Calculated properties

At the r²SCAN level, Al₃RhTi₂ (P3m1) (remark: doubtful) shows a ρ_0λ along c of 135.1 10⁻¹⁶ Ω m².
According to r²SCAN, In₂ZnLaAl (I4̄m2) (with the lattice vectors of MgLaZnIn₂) has a ρ_0λ along c of 21.99 10⁻¹⁶ Ω m².
According to r²SCAN, V2Mo3 (R-3m) has a ρ_0λ along c of 8.859 10⁻¹⁶ Ω m².
At the PBEsol level, SnGa₂Zn₂ (P3̄m1) shows a ρ_0λ along c of 6.094 10⁻¹⁶ Ω m².
At the r²SCAN level, Ba2Ga (I4/mcm) shows a ρ_0λ along c of 22.10 10⁻¹⁶ Ω m².
According to PBEsol, Cu₂Ni₃La (P6/mmm) has a ρ_0λ along c of 10.31 10⁻¹⁶ Ω m².
At the BLYP level, V (Im-3m) (+1.5% uniaxial strain along [111]) shows a ρ_0λ along c of 3.408 10⁻¹⁶ Ω m², a strain-induced change in total energy of 0.229 meV per atom and a uniaxial normal stress (compression negative) of 0.420 GPa.
According to r²SCAN, SrAuZn2Sn (I4mm) has a ρ_0λ along c of 14.18 10⁻¹⁶ Ω m².
At the r²SCAN level, dibarium nitride (Ba₂N) (P4/nmm) shows a ρ_0λ along c of 376.1 10⁻¹⁶ Ω m².
At the r²SCAN level, CuRh₂MgB (P4/mmm) (with the lattice vectors of MgRh₂PtB) (remark: doubtful: two programs disagree under PBEsol) shows a ρ_0λ along c of 42.20 10⁻¹⁶ Ω m².
At the r²SCAN level, Pt₂TiZrCa (I4̄m2) shows a ρ_0λ along c of 14.36 10⁻¹⁶ Ω m².
At the r²SCAN level, CuAuPd₄ (P4/mmm) shows a ρ_0λ along c of 9.552 10⁻¹⁶ Ω m².
At the r²SCAN level, AlIn₂La₃ (P3̄m1) shows a ρ_0λ along c of 33.01 10⁻¹⁶ Ω m².
At the r²SCAN level, Rh₅Mo (P6̄2m) shows a ρ_0λ along c of 5.015 10⁻¹⁶ Ω m².
According to r²SCAN, GaPt₂CaGe (I4mm) has a ρ_0λ along c of 17.89 10⁻¹⁶ Ω m².
According to r²SCAN, HfAsP (P4/nmm) has a ρ_0λ along c of 50.47 10⁻¹⁶ Ω m².
According to PBEsol, ZnMgBa (P4/nmm) has a ρ_0λ along c of 60.46 10⁻¹⁶ Ω m², a Poisson's ratio (Voigt–Reuss–Hill average) of 0.310, a polycrystalline longitudinal sound velocity of 2.768 km/s, a shear sound speed (polycrystalline) of 1.452 km/s and a θ_D from elastic constants of 155.7 K.
At the r²SCAN level, RhCaP (P6₃/mmc) shows a ρ_0λ along c of 34.52 10⁻¹⁶ Ω m².
According to r²SCAN, CuMg₂ (P6₃/mmc) has a ρ_0λ along c of 11.38 10⁻¹⁶ Ω m².
According to r²SCAN, InZnTiHf (P4mm) has a ρ_0λ along c of 20.07 10⁻¹⁶ Ω m².
At the r²SCAN level, Al₂PtBa₂ (R3̄m) shows a ρ_0λ along c of 22.47 10⁻¹⁶ Ω m².
At the r²SCAN level, LaHfAs (P4/nmm) shows a ρ_0λ along c of 29.08 10⁻¹⁶ Ω m².
At the PBEsol level, Mg₅In (P4/mmm) shows a ρ_0λ along c of 9.895 10⁻¹⁶ Ω m².
At the PBEsol level, niobium monoxide (NbO) (Pm3̄m) (ε_[111] = +1%, uniaxial) shows a ρ_0λ along c of 10.29 10⁻¹⁶ Ω m², a strain-induced change in total energy of 1.130 meV per atom and a uniaxial normal stress (compression negative) of 2.976 GPa.